Simulation summary

crystal & space group & case & theory & remark & result \\
\hline
ordered Al0.75In0.25N (0 1 0) surface & No. 8 & 8.0 Å thick layer & SCAN & doubtful: it includes the strain energy of another functional's geometry & surface energy γ 2.0 J/m^2 \\
BaGa4Se7 & No. 7 & neutral Vac_{Ga} (site 1 of 4), 24-atom supercell, referenced to the pure elements & PBEsol & doubtful & energy of formation 2.9 eV \\